Computed values

Compound  Space group  Case  Theory  Remark  Surface energy γ [J m-2]
tetragonal MgPdAu6  No. 139  (100)-oriented surface, 4.0 Å film  r2SCAN meta-GGA  -  1.20
tetragonal CoAl3  No. 136  (100)-oriented surface, 9.3 Å film  r2SCAN meta-GGA  -  2.06
orthorhombic MnAlSi  No. 62  (010)-oriented surface, 4.5 Å film  r2SCAN meta-GGA  doubtful: it includes the strain energy of another functional's geometry  2.12
tetragonal Y4AgZn  No. 123  (101)-oriented surface, 10.2 Å film  HISS  doubtful: it includes the strain energy of another functional's geometry  1.36
hexagonal Hf6NiSe2  No. 189  (10-10)-oriented surface, 12.7 Å film  r2SCAN meta-GGA  -  1.30
orthorhombic Zr2ZnC  No. 63  (001)-oriented surface, 9.1 Å film  r2SCAN meta-GGA  -  1.71
monoclinic Sc6O5  No. 12  (010)-oriented surface, 14.1 Å film  DFT (PBEsol)  -  1.81
cubic TiNiZnIn  No. 216  (110)-oriented surface, 6.6 Å film  PET-OMat-S (machine-learned potential)  -  1.04
tetragonal MgSc3Pd2  No. 123  (110)-oriented surface, 11.9 Å film  DFT (PBEsol)  -  1.26
monoclinic CaFeO2Cl  No. 12  (100)-oriented surface, 4.7 Å film  SevenNet-0 (machine-learned potential)  not the ground state  0.67
tetragonal Hf2TaIr  No. 123  (110)-oriented surface, 6.9 Å film  HSEsol  doubtful: it includes the strain energy of another functional's geometry  2.29
orthorhombic Mg4La2PtPd  No. 38  (010)-oriented surface, 4.3 Å film  WC  doubtful: it includes the strain energy of another functional's geometry  1.08
rhombohedral Y2Se3 (yttrium(III) selenide)  No. 167  (10-11)-oriented surface, 5.9 Å film  DFT (PBEsol)  -  0.59
monoclinic Hf6C3N2O  No. 12  (100)-oriented surface, 20.5 Å film  r2SCAN+rVV10  -  2.38
V2RhGa  I4/mmm  (100) surface, 6.2 Å film  HSEsol  doubtful: it includes the strain energy of another functional's geometry  2.73
monoclinic PdAu2Cu2Zn2  No. 12  (001)-oriented surface, 12.5 Å film  r2SCAN+SOC  doubtful: it includes the strain energy of another functional's geometry  1.44